First-principles data

## Ta₅Rh (Cmmm)
PET-OMAD-S (machine-learned potential) results
bulk elastic modulus: 203 GPa